Compound  System  Method  Remark  F 1s XPS peak position on a binding-energy scale zeroed at the adsorbate-free surface's vacuum level and calibrated with one measured line [eV]
dehydrated amorphous SiO2 with strained, exposed Si sites and 1.4 free OH/nm²  F atom (in F5W; bonded to W; one of 5 alike) of reacted WF6 (split into F5W (on O) and F (on Si)), surface concentration Γ = 0.69 nm⁻²  HSE06 ΔSCF on r2SCAN+rVV10 geometries  its lab check passed, but had no case like this; one small patch, and a learned potential made the glass; the surface is metastable, as it has a lower form; other products may be lower; less sure, as electrons probably drifted into a level that the hole pulls down  692.09
clean monoclinic HfO2(-111) slab  F atom (in F5W; bonded to W; F-W 1.84 Å) of reacted WF6 (split into F5W (on Hf and O) and F (on Hf)), surface concentration Γ = 0.76 nm⁻²  r2SCAN ΔSCF on r2SCAN+rVV10 geometries  its lab check passed, but had no case like this; other products may be lower  690.04